PrIn2Cl5 in Pnma, No. 62 by r2SCAN+rVV10 -> atomic volume 27.7 Å³ per atom
CuAl6Si2 in P-62m by r²SCAN -> bare plasma frequency ω_pl 6.69 eV, root-mean-square Fermi velocity 8.96 ×10⁵ m/s, interconnect figure of merit ρλ 10.7 ×10⁻¹⁶ Ω m², lowest plasma frequency ω_p 6.06 eV, maximum plasma energy ħω_p 7.80 eV, resistivity–mean free path product along the best axis 8.44 ×10⁻¹⁶ Ω m²